r2SCAN meta-GGA run on Ba2PdZn3 (Fmmm) finished: CIE L* = 84, CIELAB a* = -1, b* value = 11, chroma (C*_ab) = 11
r2SCAN+rVV10 run on Ge2Te2S (Cmc21) finished: mean atomic volume = 25.6 Å3/atom